Computed values

the gas-phase dissociation SnMe2(OH)2 → SnMe(OH)2 + CH3 by ωB97M-V//ωB97X-D3(BJ) (remark: not checked against measurements) => bond dissociation energy at 0 K 2.91 eV
gas-phase dissociation AsMe2(iPr) → AsMe2 + iPr by PBE0-D3(BJ)//ωB97X-D3(BJ) (remark: not checked against measurements) => bond dissociation energy at 0 K 2.42 eV
gas-phase dissociation ZrCp(OH) → Zr(OH) + Cp by ωB97M-V//ωB97X-D3(BJ) (remark: not checked against measurements) => bond dissociation energy at 0 K 4.48 eV
the gas-phase dissociation SnF4(NCMe) → SnF4 + MeCN, NCMe: acetonitrile by r²SCAN-D4//ωB97X-D3(BJ) (remark: not checked against measurements) => bond dissociation energy at 0 K 0.81 eV
splitting of a free CH3CCl3 molecule into neutral CCl3CH2 and H fragments, parent molecule: 1,1,1-trichloroethane by CCSD(T)//ωB97X-D3(BJ) (remark: not checked against measurements) => bond dissociation energy at 0 K 4.40 eV
gas-phase dissociation Si(NMe2)(OH) → Si(NMe2) + OH by r²SCAN-D4//ωB97X-D3(BJ) (remark: not checked against measurements) => bond dissociation energy at 0 K 4.96 eV
splitting of a free SOF4 molecule into neutral SF4 and O fragments by ωB97M-V//ωB97X-D3(BJ) (remark: not checked against measurements) => bond dissociation energy at 0 K 3.59 eV
the gas-phase dissociation InMe(NMe2)2 → InMe(NMe2) + NMe2 by ωB97M-V//ωB97X-D3(BJ) (remark: not checked against measurements) => bond dissociation energy at 0 K 2.50 eV
splitting of a free VO(OH)2 molecule into neutral V(OH)2 and O fragments by PBE0-D3(BJ)//ωB97X-D3(BJ) (remark: not checked against measurements) => bond dissociation energy at 0 K 5.73 eV
splitting of a free PFBr2 molecule into neutral PBr2 and F fragments by PBE0-D3(BJ)//ωB97X-D3(BJ) (remark: not checked against measurements) => bond dissociation energy at 0 K 4.71 eV
the gas-phase dissociation SiCl3(NSi2H6) → SiCl3 + NSi2H6 by PBE0-D3(BJ)//ωB97X-D3(BJ) (remark: not checked against measurements) => bond dissociation energy at 0 K 4.75 eV
splitting of a free OCH3 molecule into neutral CH3 and O fragments, parent molecule: methoxy radical by PBE0-D3(BJ)//ωB97X-D3(BJ) (remark: not checked against measurements) => bond dissociation energy at 0 K 3.92 eV
gas-phase dissociation Al(EtCp)Me → Al(EtCp) + CH3 by PBE0-D3(BJ)//ωB97X-D3(BJ) (remark: not checked against measurements) => bond dissociation energy at 0 K 1.14 eV
the gas-phase dissociation SiMeCl → SiCl + CH3 by ωB97M-V//ωB97X-D3(BJ) (remark: not checked against measurements) => bond dissociation energy at 0 K 3.20 eV
gas-phase dissociation Rh(EtCp)(C2H4)2 → Rh(EtCp)(C2H4) + C2H4 by PBE0-D3(BJ)//ωB97X-D3(BJ) (remark: not checked against measurements) => bond dissociation energy at 0 K 1.71 eV
the gas-phase dissociation Ir(Me-amd)(CO)2 → Ir(CO)2 + Me-amd, Me-amd: N,N'-dimethylacetamidinato by r²SCAN-D4//ωB97X-D3(BJ) (remark: not checked against measurements) => bond dissociation energy at 0 K 4.35 eV
the gas-phase dissociation SbI2 → SbI + I by CCSD(T)//ωB97X-D3(BJ) (remark: not checked against measurements) => bond dissociation energy at 0 K 1.92 eV
splitting of a free InH2(PH3) molecule into neutral InH(PH3) and H fragments by PBE0-D3(BJ)//ωB97X-D3(BJ) (remark: not checked against measurements) => bond dissociation energy at 0 K 1.56 eV
gas-phase dissociation SiMe3(NHtBu) → SiMe3 + NHtBu by PBE0-D3(BJ)//ωB97X-D3(BJ) (remark: not checked against measurements) => bond dissociation energy at 0 K 4.14 eV
gas-phase dissociation YH(OEt)2 → Y(OEt)2 + H by PBE0-D3(BJ)//ωB97X-D3(BJ) (remark: not checked against measurements) => bond dissociation energy at 0 K 2.74 eV
the gas-phase dissociation SnCl3(NEtMe) → SnCl3 + NEtMe by B2GP-PLYP-D3(BJ)//ωB97X-D3(BJ) (remark: not checked against measurements) => bond dissociation energy at 0 K 2.55 eV
splitting of a free GaHBr molecule into neutral GaBr and H fragments by ωB97M-V//ωB97X-D3(BJ) (remark: not checked against measurements) => bond dissociation energy at 0 K 0.95 eV
unimolecular gas-phase decomposition of SnH3(SH) to SnH3 + SH by ωB97M-V//ωB97X-D3(BJ) (remark: not checked against measurements) => bond dissociation energy at 0 K 3.09 eV
splitting of a free RhS2 molecule into neutral RhS and S fragments by PBE0-D3(BJ)//ωB97X-D3(BJ) (remark: not checked against measurements; a ground state's spin is unsure; a species has a lower, rearranged form) => bond dissociation energy at 0 K 3.23 eV